First-principles data

crystal, symmetry, theory, remark, E_f [eV per atom], expt.
wurtzite GaSb, P63mc, PET-OMAD-S (machine-learned potential), -, -0.12, "GaSb (F-43m): formation enthalpy -41.8 kJ/mol, or -0.217 eV/atom (298 K)"
CuC₂N₂S₂, "P1̄, triclinic", rVV10, not the ground state, 0.15, -
Mn4Al4SiGe3, I4mm, DFT (LDA), doubtful: it includes the strain energy of another functional's geometry, -0.19, -
MgLaAg₂, "R3̄m, rhombohedral", DFT (LDA), -, -0.28, -
V₅MoSi₂, "P4̄m2, tetragonal", DFT-r2SCAN, -, -0.51, -
Ta2NiAu, P4mm, r2SCAN-L, doubtful: it includes the strain energy of another functional's geometry, -0.12, -
Zr2PtSe3STe2, Cm, r2SCAN+D3(BJ), -, -1.02, -
Al₅P₂As₃, "C2, monoclinic", vdW-DF-C09, -, -0.53, -